DFT results

Task: estimate the r²SCAN+rVV10 with HSE06 band edges result for an AuIn2(111) contact to 1L BiOI (remark: this method failed a lab check: a barrier's change between two contacts, against spectra).
Answer: ΦBp 2.502 eV

Q: What does r²SCAN+rVV10 give for Bi(0001) on GaN(10−10) (wurtzite structure) (remark: this method failed its lab check)?
A: The separation work is 0.58 J m-2 and the W_adh (upper limit 2 × metal surface energy) is 0.58 J m-2.

Q: What does r²SCAN+rVV10 with HSE06 band edges give for hexagonal MgB2(10-11) on a cubic Si(110) substrate (remark: this method failed a lab check: a barrier's change between two metals on one substrate)?
A: The ΦBn is 0.43 eV and the ΦBp is 0.69 eV.

Q: What does r²SCAN with hybrid band edges give for the amorphous BeO–4H-SiC interface (remark: a learned potential made the glass; this method failed a lab check: barrier for electrons)?
A: The electron tunneling barrier is 2.532 eV.